Computed values

BaSn3 (P63/mmc), (0001) surface, 5.4 Å film; PBEsol; surface formation energy 0.50 J/m²
orthorhombic ordered Sr0.5Ca0.5IrIn4 (Pmm2); r2SCAN; V/N 23.8 Å^3/atom
Mg4Bi3 (I-43d), neutral Mg-on-Bi antisite, 28-atom cell, Bi-rich; r²SCAN+SOC; E_f 1.48 eV
tetragonal Y3ScIn4(110) (P4/mmm), 12.9 Å film; AM05; vacuum work function 3.22 eV
Ga4Al2PAs5 (R3), neutral Al vacancy (site 2 of 2), 48-atom cell; LDA (remark: doubtful: the moment doesn't fit the electron count, so bands are partly filled on this k-mesh); computed largest gap near E_F 0.516 eV; computed energy of the lowest unoccupied state relative to the highest occupied state 0.000 eV
tetragonal ZnAt2 (I-42d), neutral astatine on the zinc site, 30-atom cell, Zn-rich; r2SCAN; E_f 4.00 eV
Na3LiC4N4 (Pm); PBEsol; mean Li–neighbor distance (4 nearest neighbors) 2.170 angstrom; mean Na–neighbor distance (4 nearest neighbors) 2.438 angstrom
Nb4W3 (R-3m), (0001) surface, 6.5 Å film; PBEsol+DMFT; largest local d moment surviving at long times in the paramagnet 0.173 μ_B; max. instantaneous d moment 1.731 μ_B; mass enhancement factor 1.058